First-principles data

We ran r2SCAN on HSE06 geometries on a substitutional P impurity at the C site next to a substitutional vanadium impurity at the Si site in 4H-SiC (4H polytype, charge +1, spin 1/2, on the quasi-cubic site of C and the quasi-cubic site of Si, about Cs symmetry, nucleus: Si with 3 C at 1.86 to 1.87 Å and 1 P at 2.17 Å, 3.76 Å from the atom with the most spin, mean of 2 alike) and found that its spin density integrated over the atom's Voronoi cell is 0.008 electrons.

When the Mg$_{Hf}$–Nb$_{Hf}$ center in monoclinic HfO$_{2}$ in P2$_{1}$/c, #14 (charge 0, spin 1/2, about C1 symmetry, nucleus: Hf with 7 O at 2.06 to 2.23 Å, 2.23 Å from the atom with the most spin) is calculated with r2SCAN on HSE06 geometries (remark: this charge is never the stable one), the spin density integrated over the atom's Voronoi cell is -0.012 electrons.

We ran r2SCAN on HSE06 geometries on the Ca$_{Al}$–S$_{N}$ center in wurtzite AlN in P6$_{3}$mc, #186 (charge +1, spin 1/2, about Cs symmetry, nucleus: Al with 4 N at 1.86 to 1.90 Å, 1.9 Å from the atom with the most spin, mean of 2 alike) and found that its spin density integrated over the atom's Voronoi cell is -0.006 electrons.

We ran DD-PBE0 on HSE06 geometries on the Cl$_{O}$–N$_{O}$ center in monoclinic ZrO$_{2}$ (charge -1, spin 1/2, on the O site with 4 Zr at a mean 2.21 Å and the O site with 3 Zr at a mean 2.09 Å, about C1 symmetry, nucleus: Zr with 7 O at 2.04 to 2.31 Å, 3.27 Å from the atom with the most spin) and found that its spin density integrated over the atom's Voronoi cell is 0.021 electrons.

When the Ga$_{As}$–N$_{As}$ center in ZB GaAs (charge +1, spin 1/2, about C1 symmetry, nucleus: Ga with 1 N at 2.03 Å, 1 Ga at 2.46 Å and 2 As at 2.54 to 2.58 Å, 2.46 Å from the atom with the most spin) is calculated with PBEsol on HSE06 geometries, the spin density integrated over the atom's Voronoi cell is 0.040 electrons.

We ran PBEsol on HSE06 geometries on Cu$_{Ga}$ in 3C-GaP (charge -1, spin 1/2, about C1 symmetry, nucleus: P with 1 Cu at 2.29 Å and 3 Ga at 2.33 to 2.36 Å, 2.29 Å from the atom with the most spin) and found that its spin density integrated over the atom's Voronoi cell is 0.086 electrons.

When the Y$_{Zr}$–Y$_{Zr}$ center in zircon (ZrSiO$_{4}$) (charge -1, spin 1/2, about Cs symmetry, nucleus: O with 1 Si at 1.61 Å, 1 Y at 2.23 Å and 1 Zr at 2.23 Å, 2.97 Å from the atom with the most spin, mean of 2 alike) is calculated with r2SCAN on HSE06 geometries, the spin density integrated over the atom's Voronoi cell is 0.034 electrons.

When the Au$_{Si}$–Mn$_{i}$ center in diamond cubic Si (charge -1, spin 5/2, about C3v symmetry, nucleus: Si with 4 Si at 2.36 Å, 4.51 Å from the atom with the most spin, mean of 3 alike) is calculated with PBEsol on HSE06 geometries (remark: not a gapped ground state in this method; sensitive to the k-mesh), the spin density integrated over the atom's Voronoi cell is 0.010 electrons.

We ran DD-PBE0 on HSE06 geometries on Al on Zr's site next to Y on Zr's site in HfZrO4 in Pc (polar orthorhombic phase, Hf and Zr in alternate (001) planes, charge -1, spin 1/2, about C1 symmetry, nucleus: Y with 8 O at 2.14 to 3.04 Å, part of the defect, 2.58 Å from the atom with the most spin) (remark: this charge is never the stable one) and found that its spin density integrated over the atom's Voronoi cell is 0.001 electrons.

When F on O's site next to Y on Al's site in alpha-Al2O3 in R-3c (charge 0, spin 1/2, about C1 symmetry, nucleus: Y with 6 O at 2.08 to 2.97 Å and 1 F at 2.12 Å, part of the defect and with the most spin) is calculated with HSE06 (remark: this charge is never the stable one), the spin density integrated over the atom's Voronoi cell is 0.312 electrons, the net s-electron spin within the atom's projector augmented-wave sphere is 0.017 electrons, the p contribution to the site's PAW-sphere spin magnetisation is 0.050 electrons, the atomic d spin population ρ$_{d}$ (PAW sphere) is 0.335 electrons and the atomic f spin population ρ$_{f}$ (PAW sphere) is 0.013 electrons.

When the F$_{O}$–Zr$_{La}$ center in hexagonal La$_{2}$O$_{3}$ (charge -1, spin 1/2, on the O site with 6 La at a mean 2.73 Å, about C1 symmetry, nucleus: La with 7 O at 2.30 to 2.92 Å, 3.68 Å from the atom with the most spin) is calculated with PBEsol on HSE06 geometries (remark: the cell is far too small for this state), the spin density integrated over the atom's Voronoi cell is 0.084 electrons.

We ran r2SCAN on HSE06 geometries on Co on In's site in bixbyite In2O3 in Ia-3 (charge -1, spin 3/2, on the In site with 6 O at a mean 2.19 Å, about C2 symmetry, nucleus: In with 6 O at 2.15 to 2.24 Å, 3.32 Å from the atom with the most spin, mean of 2 alike) and found that its spin density integrated over the atom's Voronoi cell is -0.001 electrons.

When the Al$_{Y}$–Zr$_{Y}$ center in bixbyite Y$_{2}$O$_{3}$ (charge 0, spin 1/2, on the Y site with 6 O at a mean 2.28 Å and the Y site with 6 O at a mean 2.28 Å, about C1 symmetry, nucleus: Y with 6 O at 2.22 to 2.46 Å, 3.79 Å from the atom with the most spin) is calculated with HSE06, the spin density integrated over the atom's Voronoi cell is 0.186 electrons, the net s-electron spin within the atom's projector augmented-wave sphere is 0.010 electrons, the p contribution to the site's PAW-sphere spin magnetisation is 0.032 electrons, the atomic d spin population ρ$_{d}$ (PAW sphere) is 0.078 electrons and the atomic f spin population ρ$_{f}$ (PAW sphere) is 0.004 electrons.

When Ca$_{Sn}$ in rutile SnO$_{2}$ in P4$_{2}$/mnm, #136 (charge 0, spin 1, about C2v symmetry, nucleus: Sn with 6 O at 1.99 to 2.08 Å, 4.78 Å from the atom with the most spin, mean of 2 alike) is calculated with PBEsol on HSE06 geometries, the spin density integrated over the atom's Voronoi cell is -0.001 electrons.

When B on Si's site next to Y on Hf's site in HfSiO4 in I41/amd (charge -1, spin 1/2, about Cs symmetry, nucleus: Si with 4 O at 1.62 to 1.63 Å, 4.84 Å from the atom with the most spin) is calculated with r2SCAN on HSE06 geometries, the spin density integrated over the atom's Voronoi cell is 0.000 electrons.

When Ga on Si's site next to a vacancy of Si in zinc-blende SiGe in F-43m (an ordered alloy, charge 0, spin 1/2, about C1 symmetry, nucleus: Ge with 3 Si at 2.42 to 2.51 Å, 3.71 Å from the atom with the most spin) is calculated with HSE06, the spin density integrated over the atom's Voronoi cell is 0.038 electrons, the net s-electron spin within the atom's projector augmented-wave sphere is 0.007 electrons, the p contribution to the site's PAW-sphere spin magnetisation is 0.014 electrons and the atomic d spin population ρ$_{d}$ (PAW sphere) is 0.002 electrons.

When copper incorporated on the boron sublattice in BN in F-43m (charge +1, spin 3/2, about Td symmetry, nucleus: B with 4 N at 1.54 to 1.57 Å, 2.61 Å from the atom with the most spin, mean of 12 alike) is calculated with r2SCAN on HSE06 geometries, the spin density integrated over the atom's Voronoi cell is -0.001 electrons.